Simulation summary

r2SCAN meta-GGA gives a Zn atom (bonded to 4 O; 2.52 Å from the defect) at an O vacancy (charge +2; the missing O was bonded to 1 In and 3 Zn; nearest metals Zn at 2.4 Å, In at 2.4 Å, Zn at 2.5 Å, Zn at 2.7 Å and Zn at 2.9 Å) in amorphous In-Zn-O with In:Zn = 1:3 (remark: not checked against measurements; a learned potential made the glass; without the cell's charged background, about 0.2 eV higher per unit of positive charge; with the core hole its sign may differ) an initial-state contribution to the Zn 1s binding energy shift from the average over Zn atoms in the defect-free film of 0.17 eV and an initial-state Zn 1s core-level shift (CLS) from the same atom's binding energy in the pristine structure of 0.37 eV.

r2SCAN+rVV10 predicts that the band of the Ge-B stretch of BH2 bonded to Ge and Si (mixed with the wag of BH2 bonded to Ge and Si; bend of SiH bonded to B and two Si; the higher in wavenumber of 2 such; one mode per cell) at the reacting site after the step BH3(g) → BH2* + H* (at the two atoms of one dimer (bare Si and bare Ge)) on otherwise hydrogen-saturated 2×1 silicon (001) surface (supercell cross-section 2.4 nm²) (remark: not checked against measurements; other bonds also changed, which the equation doesn't show; the product may have lower forms) has an IR intensity per cell with the field normal to the surface of 0.5 km/mol.

r2SCAN meta-GGA predicts that La on Hf's site next to interstitial H in HfZrO4 (Pc) (polar orthorhombic phase, Hf and Zr in alternate (001) planes, charge -2, C1 symmetry, local vibrational mode: the 3rd highest of 3) has a H→D isotope shift of the defect's harmonic vibrational frequency of -293.5 1/cm, a harmonic isotopic frequency ratio ω_H/ω_D (D substituted for the H atom of the defect) of 1.347 and a ¹⁶O → ¹⁸O isotope shift of the harmonic frequency for an O atom 2.22 Å from the defect H atom of -1.8 1/cm.

DFT (PBEsol) gives diffusion of the interstitial F along the coincidence interface of Si-terminated CoSi2(111) with β-Si3N4(0001) (4:1 heterointerface supercell, azimuthal angle 0°, misfit strain of -1.2% and -1.2% accommodated in Si3N4) (remark: the same calculation in r2SCAN missed its lab check; an idealized interface; some host atoms leave their sites in the lowest form; depends on the coverage, as the cell is narrow) an energy of the defect at the boundary minus that of the same defect in bulk CoSi2 of -1.69 eV.

LC-ωPBE-D3(BJ)/SMD//B3LYP-D4 predicts that the aqueous cleavage of the Si-O bond of Si(CH3)(OH)2-OSiH3 (a cluster model of a low-k organosilicate) by acid hydrolysis with H3O⁺ (2 further explicit waters, etchant at 1 mol/L, associative path) (remark: this method missed its lab check; probably too high, as the hydronium must stay beside the bond) has a Gibbs free energy of activation ΔG‡ at 25 °C for the greatest climb from the reactants or any previously reached minimum of 89.8 kJ mol⁻¹ and a log10(k_Eyring/s⁻¹) per bond at 25 °C with 1 mol/L etchant of -2.9.

DD-PBE0 on HSE06 geometries gives F on O's site next to interstitial H in HfSiO4 (I41/amd) (charge +1, spin 1/2, about C1 symmetry, nucleus: Si with 3 O at 1.60 to 1.61 Å and 1 F at 1.70 Å, 1.98 Å from the atom with the most spin) (remark: this charge is never the stable one) a Voronoi spin population of the atom of 0.013 electrons.

DD-r2SCAN predicts that Ir on Zn's site in wurtzite ZnO (P63mc) (net spin 1 μB at charge +2 and 2 μB at charge +1) (remark: such barriers missed their lab check, and real ones can be far lower) has a non-radiative electron-capture barrier by Marcus theory, starting from charge state +2 of 0.04 eV and an E_b (Marcus), hole capture, q = +1 of 0.11 eV.

DFT (PBEsol) gives a random distribution of Ag on the Rh sublattice of Rh (#225) (N_defects/N_sites = 5.8/100) a theoretical density of 12.6 g/cm³ and a (V − V_perfect)/V_perfect at equal number of lattice sites (uncertainty ≥ 0.5 pp) of 1.2 %.

LAK on r2SCAN geometries predicts that an O atom (of a hydroxyl; neighbours Ga at 1.83 Å (which has 4 O), Zn at 1.92 Å (4 O); H at 0.981 Å; 0.98 Å from the defect) at interstitial H (charge +1; as a hydroxyl; nearest metals Ga at 2.4 Å, Zn at 2.6 Å, Ga at 2.7 Å, Ga at 2.9 Å and Zn at 3.0 Å) in a-InGaZnO (In:Ga:Zn = 1:3:2) (remark: such values missed their lab check; a learned potential made the glass) has an oxygen-17 quadrupolar coupling C_Q of 6.56 MHz and a quadrupole asymmetry parameter η of 0.89.

r2SCAN with HSE06 band edges predicts that Ag on Te's site in alpha-TeO2 (P41212) (with the pure elements as reservoirs) (remark: not checked against measurements) has a ΔH_f (E_F = E_VBM + E_g/2) of 2.86 eV and an equilibrium charge state for a mid-gap Fermi level of -2 e.

r2SCAN ΔSCF on r2SCAN+rVV10 geometries predicts that an O atom (bonded to H and C, and to La of the surface; donating an H bond to O) of intact adsorbed acetylacetone (enol) on bare hexagonal La2O3(0001) surface (surface concentration Γ = 0.83 nm⁻²) (remark: its lab check passed, but had no case like this; the substrate's O line converged slowly; at best metastable, as a reacted form is lower; a little less sure, as it converged slowly) has a ΔE_B(O 1s) relative to the substrate line of 3.54 eV and a screening component of the substrate-referenced oxygen 1s binding-energy shift of 1.64 eV.

PBEsol ΔSCF on r2SCAN geometries predicts that sulfur replacing oxygen neighboring indium replacing hafnium (SO–InHf) in baddeleyite-type HfO2 (charge +1, on the O site with 3 Hf at 2.04 to 2.14 Å, atom: S with 1 O at 1.71 Å, 1 In at 2.42 Å and 4 Hf at 2.51 to 3.32 Å, part of the defect) (remark: such values missed their lab check, which had only other elements) has a S 2p core-level shift with respect to S_O in the 0 charge state of 2.73 eV.

r2SCAN meta-GGA predicts that a vacancy of Si next to interstitial H in zinc-blende SiGe (F-43m) (an ordered alloy, net spin 1 μB at charge 0 and 2 μB at charge -1) (remark: the spin is unsure; other motions may carry the capture; such barriers missed their lab check, and real ones can be far lower) has an E_b (Marcus), hole capture, q = -1 of 0.13 eV.

RPBE on rescaled r2SCAN geometries gives a freestanding [111]-oriented nanowire, 1.32 nm in diameter, of CoSi (#198) (longitudinal transport at 300 K, one 98-atom Co49Si49 unit per period) (remark: not checked against measurements) a ballistic quantum conductance at ΔE_F = -0.2 eV of 4.39 G₀, a ballistic quantum conductance at ΔE_F = -0.1 eV of 4.05 G₀, a ballistic quantum conductance at ΔE_F = +0.1 eV of 3.57 G₀ and a ballistic quantum conductance at ΔE_F = +0.2 eV of 2.70 G₀.

a collision-limit estimate on r2SCAN-D4//PBE0-D3(BJ) predicts that the gas-phase reaction NiCl2(NH3) → NiCl2 + NH3 (remark: not checked against measurements) has an upper bound on log10(k∞/s⁻¹) at 200 °C of 3.0, an upper bound on log10(k∞/s⁻¹) at 300 °C of 5.3 and an upper bound on log10(k∞/s⁻¹) at 400 °C of 6.8.

G0W0@ωB97X-D3(BJ)//ωB97X-D3(BJ) gives gaseous GeCl3(OPh) (name: trichloro(phenoxy)germane) (remark: not checked against measurements) an ionisation energy of occupied level 20, counted from the highest, degenerate levels grouped of 20.1 eV, an ionisation energy of occupied level 21, counted from the highest, degenerate levels grouped of 23.7 eV, an ionisation energy of occupied level 22, counted from the highest, degenerate levels grouped of 25.4 eV, an ionisation energy of occupied level 23, counted from the highest, degenerate levels grouped of 26.5 eV, an ionisation energy of occupied level 24, counted from the highest, degenerate levels grouped of 26.6 eV and an ionisation energy of occupied level 25, counted from the highest, degenerate levels grouped of 31.9 eV.

HSE06 on r2SCAN+rVV10 geometries gives α-In2Se3-structured bilayer Al2Se3 with cation coordination 4-6-6-4 and site sequence AbBcA BaCcB from bottom to top (sites labeled bottom to top, uppercase for anions and lowercase for cations) (remark: not checked against measurements) a change in average atomic-site electrostatic potential from the bottom layer to the top layer of 10.9 mV.

PBEsol on HSE06 geometries predicts that indium replacing tin neighboring indium replacing tin (InSn–InSn) in cassiterite (SnO2) (charge -1, spin 1/2, about Cs symmetry, nucleus: Sn with 6 O at 2.04 to 2.07 Å, 4.89 Å from the atom with the most spin, mean of 2 alike) (remark: the isotropic part lacks core polarization) has an a_iso(¹¹⁹Sn) of 21.8 MHz and an anisotropic part (A∥ − a)/2 of the ¹¹⁹Sn hyperfine interaction of -0.25 MHz.

transition-state theory with Eckart tunneling on ωB97M-V//ωB97X-D3(BJ) gives the gas-phase reaction Rh[MeC(NMe)2](CO)2 + F → Rh(CH3NC(CH3)NCH2)(CO)2 + HF (Me-amd: N,N'-dimethylacetamidinate) (remark: not checked against measurements; in ωB97M-V at 300 °C it's limited by collisions, so only an upper bound; a lower saddle may exist; overstated, as the saddle lies below the reactants) a log₁₀ reaction probability per collision (100 °C, high-pressure limit) of 0.0, a log₁₀ reaction probability per collision (200 °C, high-pressure limit) of 0.0, a log₁₀ reaction probability per collision (300 °C, high-pressure limit) of 0.0 and a log₁₀ reaction probability per collision (400 °C, high-pressure limit) of 0.0.

HSE06 + one-dimensional multiphonon theory gives the carbon vacancy neighboring phosphorus replacing silicon (VC–PSi) in 4H-SiC (C k site and Si k site, total magnetization 1 μB at defect charge +2 and 0 μB at +1, relaxed to a metastable local minimum at charge +1) (remark: other routes probably dominate; such values missed their lab check badly, and real capture can be far faster) a hole capture cross section by direct multiphonon emission at room temperature for the defect in charge state +1 of 1.2e-22 cm², a hole capture cross section by direct multiphonon emission at 150 K for the defect in charge state +1 of 1.4e-23 cm², a hole capture cross section by direct multiphonon emission at 450 K for the defect in charge state +1 of 3.8e-22 cm², a direct multiphonon rate coefficient for hole capture at room temperature into the defect with initial charge q = +1 of 1.1e-15 cm³/s and an E_a of the hole-capture cross-section σ_p(T) around 300 K (initial charge state q = +1) of 0.08 eV.

r2SCAN molecular dynamics predicts that a recoiling B atom in BN (hexagonal BN structure, bonded to 3 N, 192-atom cell at 0 K, at r2SCAN+rVV10's lattice, kicked along [0.82 0.18 -1 0.92], 69° from pointing at a bonded neighbour, on a line that passes 0.7 Å from the B atom 4.3 Å ahead, one trajectory after a recoil of 35.7 eV) has a potential energy increase ΔU with respect to the ideal lattice after 23.22 fs of 26.25 eV, a potential energy increase ΔU with respect to the ideal lattice after 35.12 fs of 27.94 eV, a potential energy increase ΔU with respect to the ideal lattice after 51.38 fs of 27.18 eV, a potential energy increase ΔU with respect to the ideal lattice after 76.3 fs of 26.03 eV, a potential energy increase ΔU with respect to the ideal lattice after 115.1 fs of 23.64 eV and a potential energy increase ΔU with respect to the ideal lattice after 173.04 fs of 21.91 eV.

harmonic transition-state theory on optB88-vdW//rev-vdW-DF2 gives the reaction Co(Me-amd)2* → Co(CH3NC(CH2)NCH3)(Me-amd)* + H* on Si-terminated CoSi2(111) precovered with 6.1 Co per nm² (1.49 nm² cell, Me-amd: N,N'-dimethylacetamidinate) (remark: the same calculation in rev-vdW-DF2 missed its lab check on clean surfaces' barriers; the program warned about an electronic state; may be too fast, as any rise to the separated fragments isn't counted) a log10 k_f(200 °C) in s⁻¹ of 6.9, a log10 k_f(300 °C) in s⁻¹ of 7.8, a log10 k_f(400 °C) in s⁻¹ of 8.5 and a log10 of the reaction probability per gas-surface collision at 300 °C of 0.0.

rev-vdW-DF2 gives the reaction Ir(hfac)(CO)2* → Ir(CO)2* + hfac* on Ir(111) precovered with 5.6 NH per nm² (1.61 nm² cell, hfac: hexafluoroacetylacetonate) (remark: this method missed its lab check on clean surfaces' barriers; the layer has a lower arrangement that the search missed; the barrier may be too high, as the path starts above the reactants' lowest state; counts from the reactant's rearranged layer; the top may be too high, as its layer is in a higher form than the reactant's; the search may have missed a lower arrangement of the layer; the clean surface's value is doubtful) a transition-state destabilization relative to the clean surface, both energies referenced to the gas (positive = less stable) of 0.89 eV.

ωB97M-V/SMD//B3LYP-D4 gives the H2F3⁻-induced splitting of the Si–N bond of the water-solvated silicon nitride cluster Si(NHSiH3)F2-NHSiH3 (associative attack at 1 molar etchant, with 3 more water molecules included explicitly) (remark: this method missed its lab check; rough, as its top isn't a saddle; ωB97M-V's Si-N barriers are far below those from measured etch rates) a gas-phase ΔE_el part of the activation Gibbs energy at 25 °C of 25.9 kJ mol⁻¹, an implicit solvation term in ΔG‡ (25 °C) of 46.9 kJ mol⁻¹, a zero-point energy contribution to the Gibbs free energy of activation at 25 °C of -13.3 kJ mol⁻¹, a ΔH_therm contribution to ΔG‡(25 °C) of 2.4 kJ mol⁻¹ and a -TΔS term in the Gibbs free energy barrier at 25 °C of -7.5 kJ mol⁻¹.

HSE06 ΔSCF on r2SCAN+rVV10 geometries gives a P atom (bonded to 3 O and C) of intact adsorbed BuPO3H2 on F/a-SiO2 at 4.1 F atoms nm⁻² (surface concentration Γ = 0.69 nm⁻²) (remark: its lab check passed, but had no case like this; one small patch, and a learned potential made the glass; the surface is metastable, as it has a lower form) a P 2p3/2 core-level binding energy (CLBE, from the surface's pre-adsorption vacuum level, aligned to one measured peak) of 141.06 eV.

r2SCAN with semicore states predicts that a Zn atom (bonded to 4 O at 1.88 to 2.13 Å) in amorphous Ga-Zn-O with Ga:Zn = 1:1 (undefected host, quenched structure no. 5) (remark: such values missed their lab check; a learned potential made the glass) has a QCC C_Q for Zn-67 of 30.8 MHz.

PBEsol on HSE06 geometries gives hafnium replacing gallium (HfGa) in zinc blende GaP (charge -1, spin 1, about C3v symmetry, nucleus: Ga with 4 P at 2.34 to 2.37 Å, 3.89 Å from the atom with the most spin, mean of 6 alike) a Voronoi spin population of the atom of 0.030 electrons.

HISS gives a Ge dangling bond with mixed back-bonding (two Si, one Ge) near SiO2-covered relaxed Si0.5Ge0.5(001) (0.5 Å into the Si0.5Ge0.5 from interface 2, total charge -1, reaction: Ge-H + H in a bond of the channel → bare Ge + H2) (remark: one path at one site in one model; the bonds that change differ from those named; may include a change elsewhere in the stack; the same calculation in HSE06 missed its lab check) a forward reaction barrier of 1.25 eV, an activation energy for the reverse reaction, E_a,r of 1.58 eV and a total-energy change from initial to final state of -0.33 eV.

PBE0-D3(BJ)//ωB97X-D3(BJ) predicts that the gas-phase protolysis WH2Cp2 + CH3SH → WH2(CH3S)Cp + CpH (remark: the same calculation in ωB97M-V missed its lab check on activation energies; the saddle lies below the separated products; part of the path wasn't followed, so the barrier may be higher) has a ΔH‡ (298 K, singlet path, vs. separated reactants) of 114.8 kJ mol⁻¹.

r2SCAN+rVV10 predicts that a 6-atom Fe cluster on TiN(111), with a full layer of F in the places of the next N (lowest heaped or upright form) (remark: an idealized termination) has a d_min(Fe-Fe) in the cluster of 2.32 angstrom, a minimum distance to surface F atoms of 2.15 angstrom, a q_B(cluster) of 0.77 e, a net Hirshfeld spin moment of the cluster of 20.4 μB and a cluster–substrate binding energy excluding the relaxation of the detached cluster (positive = bound) of 1.13 eV.

LAK on r2SCAN geometries predicts that a Ga atom (neighbours O at 1.83, 1.84, 1.85 and 1.90 Å; nearest metal Zn at 2.73 Å; 3.41 Å from the defect) at interstitial H (charge +1; as a hydroxyl; nearest metals Zn at 2.5 Å, Zn at 2.5 Å, Zn at 2.6 Å, Zn at 2.8 Å and Zn at 2.9 Å) in amorphous Ga-Zn-O with Ga:Zn = 1:5 (remark: such values missed their lab check; a learned potential made the glass; includes a lasting rearrangement of the glass) has a ⁷¹Ga C_Q of 18.0 MHz and a quadrupole asymmetry parameter η of 0.44.

r2SCAN+rVV10 predicts that a Mo atom (bonded to 6 C, and to Ga of the surface) of intact adsorbed Mo(CO)6 on bare β-Ga2O3(010) (coverage 0.73 per nm²) (remark: the surface is metastable, as it has a lower form) has a minimum Mo–C bond length of 1.98 angstrom, a max. Mo-C bond distance of 2.25 angstrom, a Mo–Ga bond length to the surface of 2.73 angstrom and a z coordinate relative to the highest non-hydrogen atom of the slab without adsorbate of 2.7 angstrom.